{"formula": "Ni2Cu(001)", "sg": "#15", "case": "10.1 Å film", "xc": "HSEsol", "remark": "doubtful: the cells may be in different spin or electronic states, so their differences needn't come from the stated change", "near-Fermi-level density of states (DOS, window half-width ≈ 0.2 eV) [states/eV per atom]": 0.233, "electron spin polarization in an energy window around E_F [%]": 7.14, "maximum local spin moment [μB]": 0.974}
{"formula": "Ti5NbC3", "sg": "#12", "case": "Mg substitutional on Ti (Mg_Ti) (site 2 of 4), 1 in 20", "xc": "PBEsol", "near-Fermi-level density of states (DOS, window half-width ≈ 0.4 eV) [states/eV per atom]": 0.648}
{"formula": "PbN2S2", "sg": "#19", "case": "neutral Pb-site vacancy (V_Pb), 40-atom cell, from the pure elements", "xc": "r2SCAN+rVV10", "defect formation energy [eV]": 3.22}
{"formula": "CaSb(11-20)", "sg": "#194", "case": "14.2 Å film", "xc": "r2SCAN", "remark": "doubtful", "work function Φ [eV]": 3.78}